DFT results

Q: What does PBEsol give for polar orthorhombic Hf0.5Zr0.5O2 (space group Pca2_1) with 6.25% of the cations replaced by V and 3.12% of the anions replaced by N (σ = 0, Hf15Zr15V2O62N2 SQS (one configuration), homogeneous P reversal through P4_2/nmc) (remark: not checked against measurements)?
A: The ferroelectric switching barrier is 58.2 meV per formula unit, the energy of the switched state relative to the initial state, with the dopant sites unchanged is 9.2 meV per formula unit and the ½ΔP on switching, c-axis component is 50.4 μC/cm2.

Task: estimate the HISS result for a native gallium interstitial (Ga_i) in beta-gallia (C2/m) (net magnetization 0 μB (q = +3), 1 μB (q = +2)) (remark: one charge is never the lowest (negative U); the host also self-traps holes; such barriers missed their lab check, and real ones can be far lower).
Answer: classical hole capture barrier at charge +2 from the configuration coordinate diagram 1.28 eV

Task: estimate the RPBE ΔSCF on r2SCAN+rVV10 geometries result for a surface W atom (bonded to 10 W, and to F of the adsorbate; level with the adsorbate-free surface's top heavy atom; one of 4 alike) beside intact adsorbed MoF6 on bare W(110) (coverage 0.88 per nm²) (remark: its lab check passed, but had no case like this; partly dissociated, with a bond stretched by over 18%; at best metastable, as a reacted form is lower).
Answer: EB(W 4f7/2) (EF = 0, calibrated to one experimental line) 31.44 eV and W 4f7/2 binding energy shift relative to the substrate peak 0.04 eV

Task: estimate the rev-vdW-DF2 result for Ti(NH2)I(a) → Ti(NH)I(a) + H(a) on TiN(100)-N/Ti (remark: the barrier may be too low, as DFT didn't follow the whole path).
Answer: N-H bond length in the transition state (breaking bond) 1.41 Å, imaginary frequency of the transition state (magnitude, rigid slab) 1225 cm⁻¹, net Bader charge of the adsorbate at the transition state -0.22 e and zero-point vibrational energy correction to the forward reaction barrier -0.15 eV

Task: estimate the r2SCAN+rVV10 result for a single Cu adatom on monolayer MoTe2 (remark: this method missed its lab check on metal adatoms).
Answer: Eb of the adatom relative to the free atom (negative = bound) -1.753 eV

Task: estimate the HSE06 ΔSCF result for a Zr atom (bonded to 6 O at 2.08 to 2.56 Å; 1.7 Å from the defect's centre; 6.3 Å into the orthorhombic Hf0.5Zr0.5O2 from the interface) at an O vacancy (charge -2; 5.7 Å into the orthorhombic Hf0.5Zr0.5O2 from the interface) in a stack of orthorhombic Hf0.5Zr0.5O2(100) on amorphous SiO2 (remark: atoms' shifts narrowly missed their lab check; one small model of the interface; the alloy is an ordered stand-in).
Answer: Zr 3d BE shift vs. the same atom without the defect -2.65 eV

Task: estimate the r2SCAN+rVV10 result for the reaction C3H9OSi* + H2 → C3H10OSi + H* at a full inhibitor layer of (dimethylamino)trimethylsilane (bound by SiMe3(NMe2) + H* → SiC3H9* + C2H7N; 2.5 per nm²) on a-HfO2 slab with 6.7 surface OH per nm² (slab cell with a surface area of 1.19 nm²) (remark: one patch of a glass that a learned potential made).
Answer: dTS(H–O) of the bond formed in the reaction 1.11 Å, dTS(H–Hf) of the bond formed in the reaction 2.04 Å, H-H separation in the transition state, bond broken in the reaction 1.11 Å, dTS(O–Hf) of the bond cleaved in the reaction 2.39 Å, lower bound on the magnitude of the imaginary vibrational frequency at the transition state 92 cm⁻¹ and zero-point energy correction to the transition-state energy relative to the separated reactants 0.14 eV

Task: estimate the DD-PBE0 result for N occupying the oxygen site in amorphous 1:4:1 In-Ga-Zn oxide (site: O, original neighbors: Zn 1.96 Å, Zn 1.98 Å, Ga 2.02 Å, In 2.17 Å) (remark: a learned potential made the glass; not checked against measurements, and a related check on crystals missed; one site in one model; includes a lasting rearrangement of the glass).
Answer: (+/−) level's depth below the conduction band minimum 1.48 eV and (+/−) level relative to the valence band maximum 2.66 eV

Task: estimate the r2SCAN+rVV10 result for monoclinic (P21/c) HfO2 with Gd on 6.25% of the cation sites and Ta on 6.25% of the cation sites (stress-free, one quasi-random Hf28Gd2Ta2O64 cell) (remark: not checked against measurements).
Answer: orientationally averaged ε∞ 4.63

Q: What does ωB97M-V//ωB97X-D3(BJ) give for gaseous Hf(OiPr) (name: isopropoxohafnium) (remark: not checked against measurements)?
A: The adiabatic ionisation energy is 5.94 eV.

Q: What does RPBE//rev-vdW-DF2 give for the reaction acac* → CH3C(CH)O* + CH3CO* on Ni/Si-terminated NiSi(111) (acac: acetylacetonate) (remark: not checked against measurements)?
A: The reaction energy with each species adsorbed separately is -0.65 eV.

Q: What does scalar-relativistic PBE0 give for a neutral Ar atom interacting with a neutral Hg atom in vacuum (ΔE = E_pair − ΣE_atom, lowest electronic state identified) (remark: not checked against measurements)?
A: The E_int at R = 0.7 Å is 676.4 eV, the E_int at R = 0.8 Å is 407.5 eV, the E_int at R = 0.9 Å is 253.0 eV, the E_int at R = 1 Å is 162.7 eV, the E_int at R = 1.1 Å is 107.7 eV and the E_int at R = 1.2 Å is 72.73 eV.

Task: estimate the RPBE + dilute-defect thermodynamics with r2SCAN vibrations result for a silicon antisite on the nickel site (Si_Ni) in dinickel silicide (Pnma) (Wyckoff multiplicity 4, site symmetry .m., lowest-energy configuration found) (remark: not checked against measurements).
Answer: log₁₀ of the thermal-equilibrium defect concentration per lattice site at 400 °C at exact stoichiometry -15.5, log10 of the equilibrium defect concentration per lattice site at 400 °C with 0.2 at.% excess Ni -19.4 and log10 of the equilibrium defect concentration per lattice site at 400 °C with 0.2 at.% excess Si -3.9

Q: What does r²SCAN give for one impact of a neutral 50 eV Ar atom on bare Si(100)-p(2×2) surface with asymmetric dimers (incident at 30° from the normal, on a line that passes 0.40 Å from Si 0.7 Å below the top and 1.33 Å from Si 1.4 Å below the top, slab at 0 K, at the moment of the greatest force on the projectile) (remark: not checked against measurements; one trajectory, not a mean)?
A: The potential energy with respect to the substrate at rest and the projectile at infinite separation is 20.62 eV.

Q: What does rev-vdW-DF2 give for SiHI2 adsorbed on Si-terminated CoSi2(111) precovered with 4.0 (Cp) per nm² (lateral cell area: 1.49 nm²) (remark: this method missed its lab check on clean surfaces; the layer rearranges into a higher form than its reference, and a lower one may exist; an adsorbed state may be short-lived; the clean surface's cell may differ in width)?
A: The adsorption energy penalty vs. the clean surface (positive = weaker binding) is 1.56 eV.

Q: What does PBE0-D3(BJ)//ωB97M-V give for the gas-phase reaction InCl3 + HF → InFCl2 + HCl (remark: not checked against measurements; the saddle lies below the separated products; the barrier from the reactants' complex may be much higher)?
A: The HTS − ΣH(separated reactants) at 298 K, one step is 6.5 kJ mol⁻¹.